Hf₃Ti₂S₅Se₅ (space group No. 8)
functional: optB88-vdW
remark: doubtful: it includes the strain energy of another functional's geometry
E_f: -1.54 eV/atom

Nb3Ge (space group Cmcm)
functional: r2SCAN
E_f: -0.30 eV/atom

NiTeS₂ (space group No. 166)
functional: MACE-MPA-0 (machine-learned potential)
E_f: -0.13 eV/atom

TaIrCo (space group No. 194)
functional: HSE06
E_f: -0.35 eV/atom